Simulation summary

- FrNaTe (space group P4/nmm, no. 129): r2SCAN+rVV10 nearest-neighbour bond length d(Na–Te) 3.15 angstrom, nearest-neighbour bond length d(Fr–Te) 3.95 angstrom
- Ag6SbZn (space group P-1, no. 2): r²SCAN nearest-neighbour bond length d(Ag–Zn) 2.69 angstrom, nearest-neighbour Ag–Ag distance 2.74 angstrom, nearest-neighbour bond length d(Ag–Sb) 2.89 angstrom
- AuBi2Ti6 (space group P-62m, no. 189): r²SCAN nearest-neighbour bond length d(Ti–Au) 2.59 angstrom, nearest-neighbour bond length d(Ti–Bi) 2.84 angstrom
- MnNbTi2 (space group P4/mmm, no. 123): r²SCAN nearest-neighbour bond length d(Ti–Mn) 2.54 angstrom, nearest-neighbour bond length d(Ti–Nb) 2.93 angstrom